Simulation summary

Formula  Space group  Case  Method  Result
CaGeO8P2  C2/c, #15  -  DD-r²SCANH with spin-orbit coupling  excess of the least direct gap over the band gap by DD-r2SCANH 0.28 eV
O6Sr2VW  I4/m, #87  -  HSE  net moment 0.0 μB per atom
NiS2Zr  P2/m, #10  -  r²SCAN+rVV10  volume 17 Å³ per atom
Ba8Ni  P-6m2, #187  -  r²SCAN  energy of formation 0.0 eV per atom
FIMnO3  Pnma, #62  -  r²SCAN  volume 16 Å³ per atom
LiO2Rh  Fd-3m, #227  -  r²SCAN  energy of formation -1.4 eV per atom
K2ZnF4 (potassium tetrafluorozincate)  Fd-3m, #227  compare: structure  PBEsol against the same structure  energy in PBEsol above the lower structure in its try's report 92 meV per atom
Zr3Ni3Bi4  I-43d  -  r²SCAN  volume 20 Å³ per atom